trigonal Mg2SrTe3 (P-3m1, no. 164); DFT-PBEsol; calculated energy band gap 1.1 eV
tetragonal TaCs3Se4 (I-42m, no. 121); GAM; calculated energy band gap 1.9 eV